Computed values

amorphous InGaZnO4 with 6.9 OH per nm², surface O atom (bonded to Zn and Ga, and to Ti of the adsorbate; 0.5 Å below the adsorbate-free surface's top heavy atom) beside the adsorbed product of the step O-Ti(NMe2)3* + H2O → O-Ti(NMe2)2(OH)* + HNMe2 (earlier: Ti(NMe2)4 binds at O-H and loses NMe2 as HNMe2), coverage 0.86 per nm² | r2SCAN+rVV10 (remark: one small patch, and a learned potential made the glass; the surface is metastable, as it has a lower form; the product may have lower forms) | oxygen–zinc bond length 1.90 Å | oxygen–gallium bond length 1.98 Å | surface–adsorbate O–Ti bond length 1.93 Å